Calculated properties

DFT-r2SCAN predicts that an In atom (neighbours O at 2.15, 2.17, 2.27 and 2.37 Å; nearest metal Zn at 2.95 Å; 2.23 Å from the defect) with the most spin in its sphere at an O vacancy holding one H (charge 0; as H on metal; the missing O was bonded to 2 In, 1 Ga and 1 Zn; nearest metals Ga at 2.1 Å, In at 2.2 Å, Zn at 2.3 Å, In at 2.3 Å and Zn at 3.3 Å) in am-InGaZnO4 (remark: a learned potential made the glass; the structure isn't a minimum in HSE06; it may ionize in a larger cell; this form is never the stable one in HSE06) has a net s spin on the atom (in its PAW sphere) of 0.203 electrons, a net p spin on the atom (in its PAW sphere) of 0.076 electrons and a net d spin on the atom (in its PAW sphere) of -0.001 electrons.